DFT results

Within LDA, Ga4As3Bi (P-43m) is found to have a vL (polycrystal) of 4.290 km s⁻¹, a S-wave velocity of the polycrystalline material of 2.395 km s⁻¹ and a Debye temperature from elastic constants of 274.3 K. Within r2SCAN+rVV10, Ge2SiC (R-3m) (pressure: 1.5 GPa) is found to have a unit-cell edge length a of 3.707 Å, a lattice parameter c of 35.40 Å, a ρ_calc of 4.384 g cm⁻³, an average nearest-neighbor distance of 2.129 Å, a shortest Ge–X distance (X in the first shell) of 1.933 Å and a d_max from Ge to its first coordination shell of 2.360 Å. CoPtNi2 (I-4m2) was studied in WC, where its average DOS within approximately ±0.2 eV of the Fermi level equals 1.280 states/eV per atom, its mean Fermi speed equals 2.603 10⁵ m/s, its spin polarization near EF equals -66.25 % and its maximum spin magnetic moment on a single atom equals 1.826 Bohr magnetons. Within PET-MAD-S 1.6+D3(BJ) (machine-learned potential), Ag3AsS4 (Pmn2_1) (+6.75% shear deformation between [100] and [010]) is found to have an elastic strain energy of 3.260 meV atom⁻¹ and a shear stress of 0.696 GPa.